First-principles data

When MnPdAs (P6̄2m, no. 189) is calculated with DFT-r2SCAN, the slope of ln(magnetic moment) vs. ln(volume) is 0.44 and the bulk modulus of elasticity is 119 GPa. We ran r2SCAN+U on Ni₃OF₅ (Pm, no. 6) and found that its mean atoms-in-molecules (AIM) charge on Ni is 1.51 e, its mean atoms-in-molecules (AIM) charge on O is -0.77 e and its mean atoms-in-molecules (AIM) charge on F is -0.75 e. When TlAs₄O₆Br (P6/mmm, no. 191) is calculated with r2SCAN+rVV10, the electron density-of-states effective mass is 2.6 m_0, the effective density of states at the conduction band edge at room temperature is 1.1e+20 per cm³, the energy difference between the first and second conduction bands is 0.01 eV, the hole effective mass is 1.1 m_0, the m*_DOS,h is 2.6 m_0 and the effective density of states for holes at room temperature is 1.1e+20 per cm³. We ran DFT-r2SCAN on YBi2O4Te (P4/mmm) and found that its 4d-projected local density of states at the Fermi level per eV per yttrium atom is 0.003, its 6s-projected local density of states at the Fermi level per eV per bismuth atom is 0.012, its 6p-projected local density of states at the Fermi level per eV per bismuth atom is 0.020, its 2p-projected local density of states at the Fermi level per eV per oxygen atom is 0.017, its 5s-projected local density of states at the Fermi level per eV per tellurium atom is 0.010 and its 5p-projected local density of states at the Fermi level per eV per tellurium atom is 0.84. When Sr₃TlBi₂ (Immm, no. 71) is calculated with r2SCAN+rVV10, the average QTAIM atomic volume of Sr is 22.2 Å^3, the average QTAIM atomic volume of Tl is 39.5 Å^3 and the average QTAIM atomic volume of Bi is 54.8 Å^3. We ran r2SCAN+rVV10 on C4H6N11NaO2 (C2/c) and found that its mean atoms-in-molecules (AIM) charge on Na is 0.91 e, its mean atoms-in-molecules (AIM) charge on C is 1.30 e, its mean atoms-in-molecules (AIM) charge on O is -1.26 e, its mean atoms-in-molecules (AIM) charge on N is -0.59 e and its mean atoms-in-molecules (AIM) charge on H is 0.48 e. We ran r2SCAN+rVV10 on Cs₂AgI₃ (Pnma, no. 62) and found that its hull distance is 0.0 meV/atom, its cohesive energy per atom is 2.81 eV/atom, its theoretical density is 4.62 g/cm³ and its energy of formation including the spin-orbit interaction is -1.284 eV/atom. We ran DFT-r2SCAN on MnCoAl₂ (P4/mmm, no. 123) and found that its L* (CIELAB colour) is 73, its a* value is 1, its CIE 1976 b* coordinate is 1 and its chroma in the CIE L*a*b* colour space is 2. We ran DFT-r2SCAN on Au₂PdGa (P4/mmm, no. 123) and found that its maximum ρλ over the transport axes is 10.7 ×10⁻¹⁶ Ω m². When MnNiRhIn (F-43m) is calculated with DFT-r2SCAN (remark: metallic, and in good metals electrons carry most of the heat), the Pugh's ductility index (B/G) is 2.45, the longitudinal wave velocity is 5.10 km/s, the shear wave velocity is 2.63 km/s, the Debye-averaged speed of sound is 2.94 km/s, the Debye temperature T_D is 358 K and the minimum phonon thermal conductivity is 0.96 W/mK. We ran DFT-r2SCAN on Ca₂Mg₃Rh (R3̄m, no. 166) and found that its real relative permittivity (n² − k²) at 633 nm is -5.4 and its imaginary part of the relative permittivity at 633 nm is 15. We ran DFT-r2SCAN on CrNi₂Pd (P4/mmm, no. 123) and found that its free-carrier plasma frequency is 4.88 eV, its Fermi-surface rms average of v_F is 3.56 ×10⁵ m/s, its ρλ is 7.95 ×10⁻¹⁶ Ω m² and its transport spin polarization is -13 %.